DFT results

Ca2GeSe3 (space group P-3m1)
functional: HSE06
calculated band gap: 2.19 eV

HgZnSeTe (space group I212121), under 8 GPa
functional: PBEsol
calculated band gap: 0.24 eV

InAl2As3 (indium aluminum arsenide) (space group Imm2), under 2 GPa
functional: PBEsol0
calculated band gap: 2.57 eV

In3GaSb4 (space group Amm2)
functional: r²SCAN
calculated band gap: 0.00 eV